Simulation summary

Ru2Al3 [I4/mmm], free-standing 0.92 nm diameter [100] nanowire, 15 atoms per repeat, as Al9Ru6, in a competing spin state with moments of up to 0.12 μB that sum to 0.2 μB | r2SCAN | energy per 15-atom cell relative to the nonmagnetic state: -0.003 eV